BaCaSbI [R-3m]
functional: r²SCAN+rVV10
E_exf per unit area: 11.2 meV/Å²
exfoliation energy per atom: 33 meV per atom
ionization potential (IP) of the isolated layer: 5.76 eV

Ba4Hf3TiO12 [Amm2], (100)-oriented surface, top layer HfO2, then BaO, HfO2, BaO and HfO2, from the bulk band edges
functional: DFT-HSE06
electron affinity: 1.9 eV

SrSbF5 [Pbcm], (011)-oriented surface, top layer F, then 2 F, from the bulk band edges
functional: DFT-r2SCAN
electron affinity: 1.9 eV

Ba2CaSnS4 [P2/m], (001)-oriented surface, top layer a half layer of BaSn, then S
functional: r²SCAN+rVV10
directionally averaged tensile surface stress: 0.2 N/m

CaCO3 [P-1], (001)-oriented surface, top layer O, then O and CaC, from the bulk band edges
functional: DFT-HSE06
electron affinity: 0.6 eV

MnFeCo2 [P4/mmm], (101)-oriented surface, top layer a half layer of Fe, then Co
functional: DFT-r2SCAN
outward displacement of the outermost Fe atoms relative to the slab centre: -0.10 Å

beta-Si3N4, vacancy–boron complex (V_N–B_Si)
functional: DFT-r2SCAN
remark: B_Si–v_N(-2) has rearranged away from the named sites; B_Si–v_N(-4) can rearrange into a lower defect; the host may rearrange around B_Si–v_N(-4); B_Si–v_N(-4) may not be converged
transition level (-2/-4) above Ev: 5.11 eV

CoPdPt2O6 [Cmmm], (021)-oriented surface, top layer 2 O, then O, from the bulk band edges
functional: DFT-HSE06
ionization potential (IP): 6.8 eV

trirutile-type Bi2MgO6, (100)-oriented surface, top layer 3 O, then Bi2Mg
functional: DFT-r2SCAN
outward displacement of the outermost O atoms relative to the slab centre: 0.13 Å

A-type La2O3, strontium–nitrogen complex (Sr_La–N_O)
functional: PBE0
remark: the host may rearrange around N_O–Sr_La(+2)
triple donor level (+3/+2) above Ev: 2.21 eV

CaAl2Te4 [P4/nbm], substitutional manganese on the aluminum site (Mn_Al), site 2c at 0.75 0.25 0
functional: r²SCAN+rVV10 with HSE06 band edges
unpaired electron number in the q = +1 state: 3
unpaired electron number in the q = 0 state: 4
unpaired electron number in the q = -1 state: 5

TlCuHfSe3 [Cmcm], (011)-oriented surface, top layer Cu, then Se
functional: DFT-r2SCAN
theoretical surface gap: 0.58 eV